Computed values

Within optB86b-vdW, VSe2 in P-3m1 (remark: not the ground state) is found to have a net magnetization of 0.10 μB/atom.